Simulation summary

| formula | symmetry | system | functional | remark | result |
|---|---|---|---|---|---|
| PbCuAu2S4 | I-42m, #121 | - | DFT-HSE06 | - | D(E) averaged from about 0.2 eV below to about 0.2 eV above EF 0.429 states/eV per atom |
| TiNbV2N4 | P4/mmm | - | DFT-PBEsol | - | D(E) averaged from about 0.2 eV below to about 0.2 eV above EF 0.703 states/eV per atom |
| CoRhAs2 | Pmc21 | - | DFT (LDA) | - | D(E) averaged from about 0.2 eV below to about 0.2 eV above EF 0.546 states/eV per atom |
| Zr2Si | P4/nmm | - | HSE12s | - | D(E) averaged from about 0.2 eV below to about 0.2 eV above EF 0.564 states/eV per atom |
| ReMoS3Se | P3m1, #156 | at 4 gigapascals | DFT-r2SCAN | doubtful: the average over energy may be far from the value at the Fermi level itself, and can even change the other way | D(E) averaged from about 0.2 eV below to about 0.2 eV above EF 0.419 states/eV per atom |
| MoVPtTe6 | Cm, #8 | - | MS2 | - | D(E) averaged from about 0.2 eV below to about 0.2 eV above EF 0.336 states/eV per atom |
| V5Ge | P-62m | - | DFT-r2SCAN | - | D(E) averaged from about 0.2 eV below to about 0.2 eV above EF 1.061 states/eV per atom |
| ZrTe | P-6m2 | +2.4% uniaxial strain along [11-20] | DFT-PBEsol | - | D(E) averaged from about 0.2 eV below to about 0.2 eV above EF 0.157 states/eV per atom; average Fermi velocity 2.991 10⁵ m/s; strain energy Es 3.692 meV atom⁻¹; applied uniaxial stress (σ > 0 for tension) 2.149 GPa |
| Zr4MgN5 | Immm, #71 | ε_biax = +1.5% in the (001) plane | r2SCAN+SOC | - | D(E) averaged from about 0.2 eV below to about 0.2 eV above EF 0.248 states/eV per atom; strain energy Es 8.380 meV atom⁻¹; average in-plane normal stress (+ tensile, − compressive) 7.452 GPa |
| CdZnSe2 | Amm2 | - | OFR2 | - | D(E) averaged from about 0.2 eV below to about 0.2 eV above EF 0.120 states/eV per atom |
| Mo2ZrSe4Te2 | Cm, #8 | - | r2SCAN+rVV10 | - | D(E) averaged from about 0.2 eV below to about 0.2 eV above EF 0.469 states/eV per atom |
| GaAuSeTe | R3m, #160 | constrained to the TlGaSeTe lattice | HSE06+D3(BJ) | - | D(E) averaged from about 0.2 eV below to about 0.2 eV above EF 0.357 states/eV per atom |
| TaMnSe3 | P2_1/m, #11 | - | DFT-HSE06 | - | D(E) averaged from about 0.2 eV below to about 0.2 eV above EF 0.468 states/eV per atom; maximum atom-resolved spin moment 4.128 μ_B |
| Pt2Co2GeSi3 | Pm | +5.4% shear strain between [001] and [010] | DFT-r2SCAN | - | D(E) averaged from about 0.2 eV below to about 0.2 eV above EF 0.208 states/eV per atom; strain energy Es 14.63 meV atom⁻¹; shear stress component 6.341 GPa |
| hexagonal dipalladium silicide | - | ε_biax = +2% in the (10-10) plane, all other strains zero | DFT-HSE06 | - | D(E) averaged from about 0.2 eV below to about 0.2 eV above EF 0.171 states/eV per atom; strain energy Es 13.24 meV atom⁻¹; average in-plane normal stress (+ tensile, − compressive) 7.096 GPa |
| Zr6Si2BC | C2/m, #12 | - | SCAN | - | D(E) averaged from about 0.2 eV below to about 0.2 eV above EF 0.626 states/eV per atom |
| GaNiW6 | Pm-3, #200 | ε_biax = +3.6% in the (110) plane | LAK | - | D(E) averaged from about 0.2 eV below to about 0.2 eV above EF 0.568 states/eV per atom |
| CdSnAs2 | Cm | - | PBEsol+D3 | - | D(E) averaged from about 0.2 eV below to about 0.2 eV above EF 0.191 states/eV per atom; average Fermi velocity 3.679 10⁵ m/s |
| AlWO4 | Cmmm, #65 | ε_biax = +0.75% in the (001) plane | SCAN | - | D(E) averaged from about 0.2 eV below to about 0.2 eV above EF 0.150 states/eV per atom |
| Cu2SiSe4 | I-42m, #121 | - | DFT-PBEsol | - | D(E) averaged from about 0.2 eV below to about 0.2 eV above EF 0.731 states/eV per atom |
| germanium monoselenide | P6_3/mmc, #194 | - | rev-vdW-DF2 | - | D(E) averaged from about 0.2 eV below to about 0.2 eV above EF 0.157 states/eV per atom; average Fermi velocity 5.810 10⁵ m/s; energy relative to the Pmma phase -39.94 meV atom⁻¹ |
| B2 lead(II) selenide | - | at 6 gigapascals | MS-B86bl | - | D(E) averaged from about 0.2 eV below to about 0.2 eV above EF 0.430 states/eV per atom; average Fermi velocity 6.066 10⁵ m/s |
| TiSc2MgO | P4/mmm, #123 | - | DFT-r2SCAN | - | D(E) averaged from about 0.2 eV below to about 0.2 eV above EF 0.709 states/eV per atom |
| Al4N2PAs | R3m, #160 | ε_biax = +3.6% in the (11-20) plane, all other strains zero | DFT-r2SCAN | - | D(E) averaged from about 0.2 eV below to about 0.2 eV above EF 0.066 states/eV per atom; strain energy Es 33.18 meV atom⁻¹; average in-plane normal stress (+ tensile, − compressive) 8.759 GPa |